Simulation summary

Calculations on tetragonal Pd5NbMg4(101) (space group P4/mmm) (8.7 Å thick layer) with r2SCAN+rVV10 yield a computed band-gap energy of 0.00 eV.
With r2SCAN+D3(BJ)-ATM, we obtain for ZrSn4S10 (space group C2/m) (remark: doubtful) an electron band mass of 1.36 m₀.
With r2SCAN, we obtain for a (10-10) film of AgAu5 (film thickness ca. 9 Å, Miller–Bravais indices {11-20} in the underlying hexagonal lattice) a DOS near EF (about ±0.2 eV) of 0.262 states/eV per atom.
With PBEsol, we obtain for a (101) film of MoSi2 (about 12 Å thick) a DOS near EF (about ±0.2 eV) of 0.441 states/eV per atom.
With HISS, we obtain for the (311) surface of RaF2 (space group Fm-3m) (9.5 Å film) a VBM depth below vacuum of 7.96 eV.
Calculations on cubic AlZnIr2(110) (space group Fm-3m) (10.6 Å thick layer) with HSE06 yield a computed band-gap energy of 0.00 eV.
With HSE12, we obtain for monoclinic Nb2Ta9 (space group C2/m) a DOS near EF (about ±0.4 eV) of 1.001 states/eV per atom.
Calculations on tetragonal NbCs2SeCl5(100) (space group I4mm) (3.6 Å thick layer) with LDA yield an electron affinity (EA) of 4.46 eV.
Calculations on neutral V_Ge (site 4 of 4) in monoclinic Ge2Si (space group P21) (supercell size: 24 atoms, chemical potential limit: Si-rich) with r2SCAN yield a ΔEf of 2.94 eV.
With HSE06, we obtain for monoclinic CuNi2(001) (space group C2/c) (10.1 Å thick layer) a computed band-gap energy of 0.00 eV.
Calculations on a neutral La-on-Mg antisite in MgLa2Ge2 (space group P4/mbm) (30-atom cell) with HSE06 yield a DOS near EF (about ±0.4 eV) of 0.353 states/eV per atom.
With HSE06, we obtain for Pt substituting for Pd (next to 4 Ag, 2 La and 6 Pd) in LaPd5Ag2 (space group C2/m) (1 in 20) a DOS near EF (about ±0.4 eV) of 0.184 states/eV per atom.